Computed values

Formula  Symmetry  Case  Functional  Remark  Result
tetragonal Sn2Pb2Se2TeS  P4/mmm  superlattice period 2 + 2  r²SCAN  -  heat of formation -0.5 eV/atom
monoclinic Sn2Ge2SeSTe2  Pm  superlattice period 1 + 1  rev-vdW-DF2  -  average electron effective mass 0.35 m₀
monoclinic HfZrSiGeO8  P2  superlattice period 2 + 2  r²SCAN  -  calculated bandgap energy 4.8 eV
trigonal Au2Ni2Pd2InGe  P3m1  superlattice period 2 + 2  GGA-PBEsol  -  crystal density 12.42 g/cm^3; average nearest-neighbour interatomic distance 2.581 angstrom; a 2.899 angstrom; lattice parameter c 33.48 angstrom; mean separation ⟨d⟩ between germanium and its 3 closest neighbors 2.337 angstrom; mean separation ⟨d⟩ between indium and its 3 closest neighbors 2.593 angstrom
SbGaSe2S  -  2D slab  PBE+D3(BJ)  doubtful  CBM depth below vacuum 4.8 eV
trigonal TiMoSeS  P3m1  -  GGA-PBE  -  DOS near EF (about ±0.4 eV) 0.756 states/eV per atom; arithmetic mean of the Voigt and Reuss shear moduli 89.30 GPa; Young's modulus (Voigt–Reuss–Hill average) 223.4 GPa; C11 219.1 GPa; C12 90.06 GPa; C13 111.9 GPa
tetragonal Sr2Pd4As2SbP  P4mm  superlattice period 1 + 1  r²SCAN  -  DOS near EF (about ±0.4 eV) 0.427 states/eV per atom
monoclinic TaMoS4  Cm  -  optB88-vdW  -  calculated bandgap energy 0.0 eV